Calculated properties

Calculations on MnScTiO5 (space group P-1) with r2SCAN+U yield an energy of formation of -3.07 eV/atom. With r²SCAN, we obtain for BaAlBO3F2 (space group No. 190) a net moment of 0.00 μB/atom. Calculations on C2NF3 (space group No. 62) with HSE06+D3 yield a theoretical band gap of 9.19 eV. With r2SCAN+U, we obtain for CaFeC2O6 (space group No. 2) a largest atomic moment of 3.49 μB, a magnetisation of 0.00 T and a lead of parallel spins over the best other order of -2 meV per magnetic atom. Calculations on RuAu2Te3 (space group No. 15) with r2SCAN+rVV10 yield a volume of 22.5 Å³/atom. With r2SCAN+rVV10, we obtain for CuMnVSe4 (space group Pm) an energy of formation of -0.65 eV/atom. Calculations on ordered CoI0.5Br1.5 (space group No. 5) with r2SCAN+U yield a net moment of 0.00 μB/atom. With r2SCAN+U+rVV10, we obtain for WFeBr3Cl3 (space group No. 51) a shear modulus of 7 GPa and a Young's modulus of 18 GPa. With r2SCAN+rVV10, we obtain for La2Yb2Te5 (space group Pnma) (remark: the magnetic order is undecided) a largest atomic moment of 0.12 μB, a magnetisation of 0.01 T and a size of the spin polarisation at Fermi level of 76 %. Calculations on Ni3NbP3 (space group No. 38) with r2SCAN+rVV10 yield an energy of formation of -0.67 eV/atom. With r2SCAN+rVV10, we obtain for PtBiO4 (space group No. 1) a volume of 12.6 Å³/atom. With r2SCANh, we obtain for Cs7In5Si6O22 (space group Pm) a theoretical least direct gap of 2.97 eV, a density of 5.04 g/cm³ and an energy above competing phases of 105 meV/atom. Calculations on LaSr2O3 (space group No. 62) with r²SCAN yield an energy of formation of -2.93 eV/atom. Calculations on VTiNd2O6 (space group No. 12) with r²SCAN yield a density of 6.71 g/cm³ and an energy above competing phases of 22 meV/atom. With r2SCAN+rVV10, we obtain for Zr4Sc2O8Se2S (space group No. 194) a density of 5.35 g/cm³, an energy above competing phases of 46 meV/atom and a cohesive energy of 6.99 eV/atom. With vdW-DF3-opt2, we obtain for Ge2Sb2Te2Se3 (space group No. 12) an energy of formation of -0.17 eV/atom.